DFT results

rh-In₂O₃
functional: r2SCAN+rVV10
energy of formation: -1.89 eV per atom
measured: formation enthalpy = -925.92 kJ/mol (α, 298 K)

HgAsP (space group R3m, No. 160)
functional: r2SCAN+rVV10
energy of formation: 0.06 eV per atom

Li₃Hf₂V₃O₁₀ (space group P1̄, No. 2)
functional: r2SCAN+U
energy of formation: -2.85 eV per atom

Sc₄AsTe₃ (space group P6₃/mmc, No. 194)
functional: r2SCAN+rVV10
energy of formation: -1.46 eV per atom

TmPdGa (space group Pnma, No. 62)
functional: DFT (r2SCAN)
energy of formation: -0.96 eV per atom

SrZnBi2 (space group I4/mmm)
functional: DFT (r2SCAN)
energy of formation: -0.53 eV per atom

TlMn₂Cl₆ (space group P3̄1m, No. 162)
functional: r2SCAN+U+rVV10
energy of formation: -1.37 eV per atom

Ti₄CO₅ (space group C2/m, No. 12)
functional: DFT (r2SCAN)
energy of formation: -2.75 eV per atom

Ag4(SO4)Te (space group P213)
functional: r2SCAN+rVV10
energy of formation: -0.77 eV per atom

LaOsGe₃ (space group I4mm, No. 107)
functional: DFT (r2SCAN)
energy of formation: -0.56 eV per atom

Gd₅S₇ (space group C2/m, No. 12)
functional: r2SCAN+rVV10
energy of formation: -2.37 eV per atom

Sm₂InGe₂ (space group P4/mbm, No. 127)
functional: DFT (r2SCAN)
energy of formation: -0.85 eV per atom